Computed values

r²SCAN+rVV10 predicts that Ca6LaTe8 (No. 225) has an atomic volume of 33.9 Å^3/atom.
r2SCAN predicts that Ti3Au2Al3 (No. 47) has a titanium 3d occupation number per atom of 3.0, an occupied Ti 3d band center relative to the Fermi level of -1.73 eV, a gold 5d occupation number per atom of 9.5, an occupied Au 5d band center relative to the Fermi level of -5.74 eV, an aluminum 3p occupation number per atom of 2.5 and an occupied Al 3p band center relative to the Fermi level of -3.59 eV.